1. copper (Cu) [Fm3̄m], Al impurity: optB86b-vdW on r²SCAN geometries (remark: the same calculation in r2SCAN missed its lab check on differences between solutes) equilibrium activation energy of diffusion by vacancies, from its most stable site 1.78 eV
2. rhenium (Re) [P6₃/mmc], W impurity: r2SCAN meta-GGA (remark: this method missed its lab check on differences between solutes) equilibrium activation energy of diffusion by vacancies, from its most stable site 4.81 eV
3. Mo [Im-3m], dissolved Fe: RPBE on r²SCAN geometries (remark: the same calculation in r2SCAN missed its lab check on differences between solutes) equilibrium activation energy of diffusion by vacancies, from its most stable site 3.81 eV